## bare ruthenium (0001) substrate, band of the C-C stretch of CH bonded to two C and Ru (mixed with the bend of CH bonded to two C and Ru; the higher in wavenumber of 2 such; one mode per cell) at the reacting site before the step C5H5* + H* → CpH (earlier: CpH dissociates at a bond to H), 1.0 nm² cell
PBEsol results
average length of the stretching bonds: 1.457 Å

## Ni (Fm-3m), (11 -1 1) surface, unreconstructed, vicinal to (100)
PBEsol results
remark: not checked against measurements
surface energy σ: 2.71 J m-2

## baddeleyite-type HfO2, Zr-Lu pair (Zr_Hf–Lu_Hf), charge +1, spin 1, about C1 symmetry, nucleus: Lu with 7 O at 2.13 to 2.43 Å, part of the defect, 2.25 Å from the atom with the most spin
DD-PBE0 on HSE06 geometries results
spin density integrated over the atom's Voronoi cell: 0.008 electrons

## Ta (P42/mnm), S trapped at a vacancy, the lowest of the inequivalent Ta sites, S next to 8 Ta
PBEsol on rescaled r2SCAN geometries results
remark: not checked against measurements; includes the vacancy's move to another kind of site
interstitial S–vacancy binding energy without zero-point correction (positive = attractive): 3.22 eV
energy released when the vacancy captures an interstitial S atom (positive if exothermic, with r²SCAN zero-point correction): 3.25 eV

## single Ag atom adsorbed on Ti(0001) at a biaxial strain of −3%
transition-state theory on r2SCAN+rVV10 results
remark: not checked against measurements; a barrier under about 0.01 eV isn't resolved; the clean slab's structure differs between functionals; the prefactor is assumed, and may be tenfold off; only a scale, as the barrier is under 3 kT
hop frequency per pathway in the easiest direction at 25 °C: 4.7e+12 s⁻¹
hop frequency per pathway in the easiest direction at 100 °C: 6.3e+12 s⁻¹
hop frequency per pathway in the easiest direction at 250 °C: 9.3e+12 s⁻¹
hop frequency per pathway in the easiest direction at 400 °C: 1.2e+13 s⁻¹

## (101) face of α-cristobalite (SiO2) bearing 4.9 single silanols (≡Si–OH) per square nanometre, reaction Ga-O-H* + ZrCl4 → Ga-O-ZrCl3* + HCl (next cycle's ligand exchange; following O-H* + GaMe3 → O-GaMe2* + CH4 and then O-GaMe2* + H2O → O-GaMe(OH)* + CH4 and then O-GaMe(OH)* + H2O → O-Ga(OH)2* + CH4; the grafted Ga is bonded to one O and one OH of the surface), 1.63 nm² cell
r2SCAN+rVV10 results
remark: the starting surface has a lower form
length of the newly formed Zr–O bond in the product: 1.90 Å

## clean C54-TiSi2(001), N atom (in C2H6N; bonded to 2 C, and to Ti of the surface) of reacted ZrCp(NMe2)3 (split into C9H17N2Zr (on Si and Ti) and C2H6N (on Ti)), coverage 0.64 per nm²
r2SCAN ΔSCF on r2SCAN+rVV10 geometries results
remark: its lab check passed, but had no case like this; the thin slab distorts; the surface is metastable, as it has a lower form; other products may be lower
N 1s core-level binding energy relative to E_F (calibrated against one experimental peak): 397.83 eV

## amorphous-phase WO3, reaction W-O + H2 → W-H + H-O of one molecule with one W-O bond, at one 1.83 Å bond picked as typical, with the attacked W bonded to 6 O, and the leaving O to 2 W at an angle of 112° to the bond
rev-vdW-DF2 on r2SCAN+rVV10 geometries results
remark: not checked against measurements; a learned potential made the glass; its cells are open ones, with large voids; the search is unsure in glasses with a metal
ΔE(free molecule + empty glass → pre-reaction complex): -0.10 eV

## zinc-blende InP, substitutional Tc impurity at the In site (Tc_In), net spin 1 μB at charge +1 and 0 μB at charge 0
HSE06 results
remark: such barriers missed their lab check, and real ones can be far lower
height of the crossing point above the initial-state minimum in the configuration coordinate diagram, electron capture at q = +1: 1.55 eV
Marcus barrier for electron capture in charge state +1: 1.80 eV
E_b (Marcus), hole capture, q = 0: 0.21 eV

## bilayer of MoSSe (S-Mo-Se from the bottom) on MoSSe (Se-Mo-S from the bottom) sliding from AbA BcB to AbA CaC stacking, under a vertical pressure of 1 GPa, sites lettered from the bottom, anions in capitals
r2SCAN+rVV10 results
remark: not checked against measurements
peak shear stress between the layers: 647 MPa
monolayer (1L) 2D stiffness C11: 132.2 N/m
monolayer (1L) 2D stiffness C12: 31.5 N/m

## H interstitial near the o-Hf0.5Zr0.5O2(100)/a-Al2O3 interface, 1.4 Å into the amorphous Al2O3 from interface 1, bonded to 1 O at charge +1, bonded to 1 Hf + 1 Zr at charge -1
HISS results
remark: one site in one model; the H stays a proton, with its electrons on the stack's own atoms; its depth differs with its charge; the same calculation in HSE06 missed its lab check
effective Hubbard correlation energy U of the defect at charge 0: -2.11 eV

## indium gallium oxide (amorphous, 1 In per 5 Ga), Ga atom (neighbours O at 1.82, 1.87 and 1.87 Å; H at 1.53 Å; nearest metal Ga at 3.13 Å; 1.53 Å from the defect) at interstitial H (charge -1; as H on metal; nearest metals Ga at 1.5 Å, In at 2.2 Å, Ga at 2.7 Å, Ga at 3.1 Å and Ga at 3.2 Å)
HSE06 ΔSCF on r2SCAN geometries results
remark: not checked against measurements; a learned potential made the glass; usually not the lowest form at this charge; without the cell's charged background, about 0.2 eV higher per unit of positive charge
ΔE_B(Ga 2p) with respect to the pristine-film Ga average: -0.08 eV